{"formula": "siderite (FeCO3)", "xc": "DFT-PBEsol", "remark": "doubtful", "density of states within about 0.4 eV of the Fermi level [states/eV per atom]": 0.628, "spin polarisation near the Fermi level [%]": -99.97}
{"formula": "ordered PtGe0.5Si0.5", "sg": "Pmn2_1", "xc": "DFT-PBE", "density of states within about 0.4 eV of the Fermi level [states/eV per atom]": 0.263}
{"formula": "Ti2NbCo8Al", "sg": "Pmm2", "case": "Ni_Co defect (site 2 of 4), 1/16 substitution", "xc": "DFT-PBEsol", "density of states within about 0.4 eV of the Fermi level [states/eV per atom]": 1.316, "net spin moment of the cell [μB]": 0.015, "largest spin moment on one atom [μB]": 0.002}
{"formula": "Si3GeSn2", "sg": "P3m1", "case": "P_Sn defect (next to 4 Si), 12.5% P-doped", "xc": "DFT-PBE", "density of states within about 0.4 eV of the Fermi level [states/eV per atom]": 0.176}
{"formula": "PbGe", "sg": "F-43m", "case": "neutral Pb_Ge defect, supercell of 32 atoms", "xc": "DFT-PBE", "density of states within about 0.4 eV of the Fermi level [states/eV per atom]": 0.183}
{"formula": "WMo3N4", "sg": "P-6m2", "case": "S substituting for N (next to 3 Mo and 3 W), 25% S", "xc": "DFT-PBE", "density of states within about 0.4 eV of the Fermi level [states/eV per atom]": 0.556}
{"formula": "monoclinic TcO2", "xc": "DFT (r2SCAN)", "density of states within about 0.4 eV of the Fermi level [states/eV per atom]": 0.502}
{"formula": "6R-CaSi2", "case": "In_Si defect (site 1 of 2), 1/16 substitution", "xc": "DFT-PBEsol", "density of states within about 0.4 eV of the Fermi level [states/eV per atom]": 0.177}